r²SCAN predicts that monoclinic Sc4In3N7 [Cm, No. 8] (remark: doubtful: it includes the strain energy of another functional's geometry) has an energy of formation of -1.2 eV/atom.

PET-MAD-S 1.6+D3(BJ) (machine-learned potential) gives orthorhombic Y2Sc3Ga2N7 [Imm2, No. 44] a volume of 12 Å³/atom.

PBEsol predicts that monoclinic CoNi2Cu3Sn2 [Pm, No. 6] (+3% [100] uniaxial strain) has a volume of 13 Å³/atom.

rigid-ion Morse (force field) gives tetragonal ordered BaZr0.5Ti0.5O3 [P4/mmm, No. 123] ((100) biaxial strain, ε_∥ = +1%, ε_⊥ = 0) (remark: without LO-TO splitting) a top optical phonon of 872 cm-1.

PBE gives InGa2P3 [I-4m2] a calculated band gap of 1.2 eV.

PBEsol gives trigonal ordered Sc0.5Al0.5N [P3m1, No. 156] (+1.5% uniaxial deformation along [0001], cell otherwise fixed) an energy relative to the unstrained cell of 1.524 meV/atom and a uniaxial stress, positive in tension of 2.657 GPa.

LDA gives FeCoNi [Imm2] a longest distance from Co to its first shell of neighbours of 2.444 Å.

PBE predicts that tetragonal tantalum monoarsenide [I4_1md, No. 109] (ε_biax = -1.5% in the (001) plane) has a lowest optical phonon at the zone centre (negative if imaginary) of 121.6 cm⁻¹.

PBE gives trigonal ordered Sc0.25In0.5Ga0.25N [P3m1, No. 156] (ε_biax = +2.4% in the (0001) plane) a volume of 15 Å³/atom.

vdW-DF-cx predicts that WMoO6 [P4/mmm] (at 4 GPa) has a volume of 14 Å³/atom.

MACE-MPA-0 (machine-learned potential) predicts that orthorhombic Zr3Si3N8 [Imm2, No. 44] has a shear modulus (Hill average) of 60.44 GPa, a Young's modulus (Hill average) of 158.4 GPa, a Poisson's ratio (Hill average) of 0.310, a longitudinal speed of sound in a polycrystal of 6.898 km/s, a transverse speed of sound in a polycrystal of 3.618 km/s and an elastic Debye temperature of 525.1 K.

PET-OMat-S (machine-learned potential) gives hexagonal TaMo2N3 [P-6m2, No. 187] (remark: without LO-TO splitting) a top optical phonon of 543 cm-1.

PBEsol gives Cs2MnNiI6 [P-3m1] (remark: doubtful: it includes the strain energy of another functional's geometry) an energy of formation of -1.1 eV/atom.

MACE-MPA-0 (machine-learned potential) predicts that rhombohedral Ag2Cu3NiSn2 [R3m, No. 160] has an elastic constant C11 of 132.6 GPa, an elastic constant C12 of 83.04 GPa, an elastic constant C13 of 75.06 GPa, an elastic constant C33 of 116.8 GPa and an elastic constant C44 of 4.90 GPa.

vdW-DF-cx predicts that monoclinic ordered W0.5Mo0.5SSe [Pm, No. 6] (ε_biax = +1.5% in the (001) plane) has a hole mass (harmonic mean over directions) of 0.681 m_e.

PET-MAD-S 1.6 (machine-learned potential) gives orthorhombic ordered GaSb0.5As1.5 [Imm2, No. 44] a bulk modulus of 43 GPa.

PBEsol gives hexagonal aluminium nitride [P6_3/mmc, No. 194] (-0.75% [11-20] uniaxial strain) a lowest optical phonon at the zone centre (negative if imaginary) of 194.7 cm⁻¹.

PBEsol gives karrooite (MgTi2O5) [Cmcm] (+2% biaxial strain in the (100) plane) a calculated smallest direct gap of 2.880 eV. In experiments on unstrained MgTi2O5 (pseudobrookite, Cmcm), the band gap is 3.4 eV.

PET-OMat-S (machine-learned potential) predicts that cubic V6PtSi [Pm-3, No. 200] (ε_biax = -0.75% in the (001) plane) has a volume of 13 Å³/atom.

PET-OMAD-S (machine-learned potential) predicts that trigonal HfTa2CN2 [P3m1, No. 156] has a bulk modulus of 276 GPa.

r²SCAN gives L12 PdCu3 ((111) biaxial strain, ε_∥ = +2%, ε_⊥ = 0) (remark: without LO-TO splitting) a top optical phonon of 226 cm-1.

PBE gives Ga4NPAs2 [R3m] a lattice constant a of 3.834 Å, a lattice constant c of 37.62 Å, a density of 4.928 g/cm³ and a mean distance to the nearest neighbour of 2.268 Å.

rigid-ion Morse (force field) predicts that orthorhombic Zr2TiSiO8 [Cmmm, No. 65] has a shear modulus (Hill average) of 123.0 GPa, a Young's modulus (Hill average) of 319.7 GPa, a Poisson's ratio (Hill average) of 0.300, a longitudinal speed of sound in a polycrystal of 9.426 km/s, a transverse speed of sound in a polycrystal of 5.040 km/s and an elastic Debye temperature of 752.6 K.

SevenNet-l3i5 (machine-learned potential) predicts that tetragonal BaPbRu2O6 [P4_2/mcm, No. 132] has a highest zone-centre vibration of the computed cell of 535.3 cm⁻¹ and an energy relative to the I-42m order of 4.762 meV/atom.

MS2 predicts that a sheet of GeSSe (remark: doubtful) has an ionization energy of 5.9 eV.

r2SCAN+D3(BJ) gives trigonal GeSi2C3 [P3m1, No. 156] (keeping the SnSi2C3 lattice) a calculated band gap of 1.7 eV.

PBEsol predicts that rhombohedral LiInHf2O6 [R3, No. 146] (-2% [0001] uniaxial strain) has a volume of 12 Å³/atom.

r2SCAN+D3(BJ) gives rhombohedral phosphorus(III) iodide [R-3, No. 148] (remark: doubtful) a volume of 40 Å³/atom.

PET-MAD-S 1.6 (machine-learned potential) predicts that cubic Laves phase NbCo2 (ε_biax = -1% in the (001) plane) has an energy relative to the unstrained cell of 2.566 meV/atom and a mean in-plane stress, positive in tension of -3.343 GPa.

LDA gives orthorhombic InCuSe [Pma2, No. 28] (remark: doubtful: it includes the strain energy of another functional's geometry) an energy of formation of 0.0 eV/atom.

PBE gives tetragonal tungsten monophosphide [I4_1md, No. 109] a density of states within about 0.2 eV of the Fermi level of 0.551 states/eV per atom and a mean Fermi velocity of 4.595 10⁵ m/s.

PBEsol predicts that a sheet of TiVTe4 has a density of states within about 0.2 eV of the Fermi level of 0.602 states/eV per atom, a spin polarisation near the Fermi level of 28.71 % and a largest spin moment on one atom of 1.121 μB.